Calculated properties

Crystal, Space group, System, Theory, Remark, Result
CsLaZnTe3, Cmcm, Li on Zn's site, "the study of a defect (r2SCAN, against HSE06's band edges, with one trapped carrier's self-interaction removed)", -, "formation energy of the defect with the Fermi level at mid-gap, under growth conditions that favour it -0.13 eV"
Ag2TaNbO6, C2/m, (11-1) slab, r²SCAN, perhaps lowered by a distortion, γ_surf 0.75 J m-2
ScHf2TaCo4Sb4, P-42m, -, r²SCAN, -, volume per atom 18.0 Å^3/atom
ZnSiSe2, Pnma, -, r2SCAN+rVV10, -, magnetic moment per atom 0.00 μ_B/atom
Cu3Nb7O19, P6_3/m, (10-10) slab, r²SCAN, may be polar, γ_surf 0.92 J m-2
LiBe2InTe4, I-42m, -, r2SCAN+rVV10, -, volume per atom 26.9 Å^3/atom
Ba2LuSi2O2Se4F3, P4/mmm, -, r²SCAN, -, volume per atom 24.9 Å^3/atom
Ag3Zr2O6, P-31m, -, r²SCAN, -, density 5.24 g/cc; cohesion energy 5.34 eV/atom; DOS at E_F 0.406 per eV per atom
Sr2AgSF3, P4/nmm, -, HSE, -, theoretical E_g 2.50 eV
Sc2CuAs, Pmmn, -, r²SCAN, -, enthalpy of formation -0.87 eV/atom
MoP2, Pm, -, r²SCAN, -, enthalpy of formation -0.39 eV/atom
LiSn2F9, P-3c1, -, r²SCAN, -, bulk elastic modulus 24 GPa